Computed values

Ge2MoSi2W (No. 99), +0.5% uniaxial strain parallel to [110]
functional: DFT (PBE)
lattice constant a: 3.289 Å
unit-cell parameter c: 8.079 Å
ρ: 9.144 g/cm³
mean nearest-neighbour distance: 2.643 Å
shortest Si–neighbor distance in the first coordination shell: 2.630 Å
longest center-to-vertex distance in the Si coordination polyhedron: 2.766 Å

CuAu-ordered AlGaN2, biaxial ε∥ = -1%, (110) plane
functional: GW (G₀W₀@PBE)
computed VBM–CBM gap: 3.88 eV

AlLa2O6Y (No. 156)
functional: MACE-MPA-0 (machine-learned potential)
min. optical phonon freq. at Γ (imag. as negative): -186.2 cm⁻¹

AlInMgO4 (No. 160)
functional: DFT (PBE)
volume: 11.5 A^3/atom

MoN2Ru (No. 166)
functional: PET-OMat-S (machine-learned potential)
remark: without LO-TO splitting
ω_max(Γ): 487 cm⁻¹

CaCr2PAs (I4mm)
functional: TPSS
remark: doubtful: it includes the strain energy of another functional's geometry
ΔEf: -0.49 eV atom⁻¹

Nb4ZrN5 (R-3m)
functional: MACE-MPA-0 (machine-learned potential)
ΔEf: -1.10 eV atom⁻¹

monoclinic caustic soda
functional: DFT (PBEsol)
lattice constant a: 3.416 Å
lattice parameter b: 3.380 Å
unit-cell parameter c: 5.688 Å
ρ: 2.114 g/cm³
mean nearest-neighbour distance: 1.427 Å
β angle of the conventional unit cell: 106.9 deg
measured: NaOH (Cmcm): density 2.03 g/cm³

indium orthovanadate (InVO4) (No. 65)
functional: DFT (PBEsol)
conduction-band effective mass: 0.82 m0

Pt2SiSn (No. 26)
functional: DFT (PBE)
ΔEf: -0.52 eV atom⁻¹

Sc2GaN3 (P-3m1), on the lattice of Sc2InN3
functional: DFT (PBE)
computed Eg^dir: 1.970 eV

CHfSeZr (No. 160), biaxial ε∥ = +2.4%, (0001) plane
functional: DFT (PBEsol)
lattice constant a: 3.516 Å
unit-cell parameter c: 18.40 Å
ρ: 9.121 g/cm³
mean nearest-neighbour distance: 2.437 Å
shortest Se–neighbor distance in the first coordination shell: 2.780 Å
longest center-to-vertex distance in the Se coordination polyhedron: 2.813 Å

SrGeTeS6 (P312)
functional: DFT (PBE)
volume: 25.6 A^3/atom

CdO6PbS2 (No. 6)
functional: DFT (PBEsol)
conduction-band effective mass: 1.08 m0

CdN2RbY (No. 16)
functional: DFT (PBE)
remark: doubtful: it includes the strain energy of another functional's geometry
energy relative to the P-4m2 ordering: 111.0 meV atom⁻¹

Cd3Te4Zn (No. 156)
functional: PBE0@PBE
computed Eg^dir: 2.241 eV